Hf2MoSi2(100) (P4/mbm, No. 127), 13.2 Å thick film
functional: r2SCAN
⟨dNN⟩: 2.549 Å
geometric slab thickness excluding atomic radii: 11.96 Å
minimum interatomic distance: 2.402 Å

LaPdGeP (P4/nmm), (100) surface, 10.4 Å film
functional: r2SCAN
⟨dNN⟩: 2.496 Å
geometric slab thickness excluding atomic radii: 8.852 Å
minimum interatomic distance: 2.277 Å

ZrBi(110) (P4/nmm, No. 129), 11.2 Å thick film
functional: r2SCAN
⟨dNN⟩: 2.931 Å
geometric slab thickness excluding atomic radii: 9.188 Å
minimum interatomic distance: 2.869 Å

MgZn2O3(11-20) (P-3m1, No. 164), 7.5 Å thick film
functional: HSE06
⟨dNN⟩: 2.041 Å
geometric slab thickness excluding atomic radii: 5.919 Å
minimum interatomic distance: 1.987 Å

IrRhZnSi (F-43m), (110) surface, 4.2 Å film
functional: r2SCAN
⟨dNN⟩: 2.462 Å
geometric slab thickness excluding atomic radii: 2.737 Å
minimum interatomic distance: 2.405 Å

TiMo3(010) (Immm, No. 71), 4.4 Å thick film
functional: r2SCAN
⟨dNN⟩: 2.579 Å
geometric slab thickness excluding atomic radii: 2.315 Å
minimum interatomic distance: 2.511 Å

RuPt5Pd4(110) (P4/mmm, No. 123), 7.7 Å thick film
functional: r2SCAN
⟨dNN⟩: 2.678 Å
geometric slab thickness excluding atomic radii: 5.924 Å
minimum interatomic distance: 2.576 Å

Ta2CoSi2 (C2/m), (100) surface, 8.4 Å film
functional: r2SCAN
⟨dNN⟩: 2.410 Å
geometric slab thickness excluding atomic radii: 7.868 Å
minimum interatomic distance: 2.171 Å

ScBiS2(010) (C2/c, No. 15), 9.1 Å thick film
functional: r2SCAN
⟨dNN⟩: 2.568 Å
geometric slab thickness excluding atomic radii: 7.577 Å
minimum interatomic distance: 2.449 Å

La2AgSi (P21/m), (010) surface, 4.4 Å film
functional: r2SCAN
⟨dNN⟩: 2.930 Å
geometric slab thickness excluding atomic radii: 3.579 Å
minimum interatomic distance: 2.886 Å

MgZrRhZn(110) (F-43m, No. 216), 9.1 Å thick film
functional: r2SCAN
⟨dNN⟩: 2.694 Å
geometric slab thickness excluding atomic radii: 7.008 Å
minimum interatomic distance: 2.595 Å

ScCu2Si(001) (Cmcm, No. 63), 9.5 Å thick film
functional: r2SCAN
⟨dNN⟩: 2.435 Å
geometric slab thickness excluding atomic radii: 8.637 Å
minimum interatomic distance: 2.269 Å

Ti4AuInC2 (P-6m2), (11-20) surface, 4.6 Å film
functional: r2SCAN
⟨dNN⟩: 2.249 Å
geometric slab thickness excluding atomic radii: 3.525 Å
minimum interatomic distance: 1.982 Å

C1b NiMnSb(110), 10.3 Å thick film
functional: PBEsol
⟨dNN⟩: 2.471 Å
geometric slab thickness excluding atomic radii: 8.447 Å
minimum interatomic distance: 2.372 Å

TiCo2Al(100) (Imm2, No. 44), 9.2 Å thick film
functional: PBEsol
⟨dNN⟩: 2.401 Å
geometric slab thickness excluding atomic radii: 7.923 Å
minimum interatomic distance: 2.337 Å

Y2IrSi2(100) (P4/mbm, No. 127), 9.7 Å thick film
functional: r2SCAN
⟨dNN⟩: 2.658 Å
geometric slab thickness excluding atomic radii: 8.660 Å
minimum interatomic distance: 2.446 Å